DFT results

According to r2SCAN, WNbCSn in P-6m2 has an intrinsic resistivity at 300 K of 47.3 μΩ-cm.
According to PBEsol, LaTi2Si4 in I4/mmm has an intrinsic resistivity at 300 K of 44.7 μΩ-cm.
According to r2SCAN, Ti2CAs in R3m has an intrinsic resistivity at 300 K of 34.8 μΩ-cm.
At the PBEsol level, MoNi2Cu in P4/mmm (with the lattice vectors of MoPt2Cu) shows an intrinsic resistivity at 300 K of 19.4 μΩ-cm.
At the r2SCAN level, PtPd in I4_1/amd shows an intrinsic resistivity at 300 K of 16.1 μΩ-cm.
According to PBEsol, Sc3GaO in Pm-3m has an intrinsic resistivity at 300 K of 26.1 μΩ-cm.
At the r2SCAN level, W2MoSi in Ama2 (on the lattice of V2MoSi) shows an intrinsic resistivity at 300 K of 9.2 μΩ-cm.
At the r2SCAN level, LuZr4 in I4/m (with the lattice vectors of ScZr4) shows an intrinsic resistivity at 300 K of 66.1 μΩ-cm.
According to r2SCAN, CdTi2Mo in P4/mmm has an intrinsic resistivity at 300 K of 37.3 μΩ-cm.
At the r2SCAN level, Mo2BSi in P6_3/mmc shows an intrinsic resistivity at 300 K of 28.7 μΩ-cm.
According to PBEsol, Ru3GeSi2 in P4/mmm has an intrinsic resistivity at 300 K of 4.9 μΩ-cm.
At the PBEsol level, IrPdGeSi in Pmn21 shows an intrinsic resistivity at 300 K of 40.2 μΩ-cm.
In experiments on unstrained NbO (Pm-3m), the resistivity is 20 μΩ cm (300 K, approximate, NbOx with x 0.98 to 1.02). According to r2SCAN, NbO in Pm-3m (uniaxial [111] strain of +1%, laterally clamped) has an intrinsic resistivity at 300 K of 19.4 μΩ-cm.
According to PBEsol, La3ScS4 in Cmmm (with the lattice vectors of La3YS4) has an intrinsic resistivity at 300 K of 26.5 μΩ-cm.
According to PBEsol, YPd5Si in P4/mmm has an intrinsic resistivity at 300 K of 6.1 μΩ-cm.
At the PBEsol level, Cu5AgSi in P4/mmm (with the lattice vectors of Pd5AgSi) shows an intrinsic resistivity at 300 K of 12.5 μΩ-cm.
At the r2SCAN level, YRu2Ge2 in I4/mmm shows an intrinsic resistivity at 300 K of 20.3 μΩ-cm.
According to r2SCAN, V3AgCu in I4mm has an intrinsic resistivity at 300 K of 46.9 μΩ-cm.
According to PBEsol, TaNi in P4/nmm (with the lattice vectors of TaPd) has an intrinsic resistivity at 300 K of 24.3 μΩ-cm.
According to PBEsol, Sc3HfSn2C2 in P3m1 has an intrinsic resistivity at 300 K of 19.7 μΩ-cm.
At the r2SCAN level, TaAgZn2 in P4mm (with the lattice vectors of TaCuZn2) shows an intrinsic resistivity at 300 K of 8.3 μΩ-cm.
According to r2SCAN, Ti2WNi in P4/mmm has an intrinsic resistivity at 300 K of 24.8 μΩ-cm.
According to PBEsol, Mg3Ag2Zn in Cmmm has an intrinsic resistivity at 300 K of 6.0 μΩ-cm.
According to PBEsol, Ni6GeSi2 in P-6 has an intrinsic resistivity at 300 K of 14.5 μΩ-cm.